Computed values

Crystal; Space group; Case; Theory; Remark; Computed largest spacing between adjacent energy levels near the Fermi level [eV]; Computed HOMO-LUMO gap [eV]
Al1 As6 In5; C2; neutral vacancy on the In sublattice (site 1 of 5), 36 atoms/cell; r²SCAN; -; 0.438; 0.000
Ba2 La1 Nb1 O6; R-3; neutral vacancy on the Ba sublattice, 30 atoms/cell; HSE; -; 4.682; 4.682
Se4 Te2 Zr3; -; 2D sheet; HSE; doubtful; 0.616; 0.616
Hf1 S1 Se3 Zr1; P3m1; -; DD-RSH-CAM; -; 1.001; 1.001
Al1 N4 Sc1 Y2; C2/m; -; GGA-PBEsol; -; 0.201; 0.201
H2 S2 Se1 Th2; -; Th-site Ce in a sheet, x_Ce = 25%; r²SCAN; -; 1.314; 1.314
Al10 Mg1 O16; R3m; -; RS-DDH; -; 8.004; 8.004
TiPtS3Se; Cm; neutral Pt vacancy, 36-atom cell; r2SCANh+SOC; -; 1.072; 1.072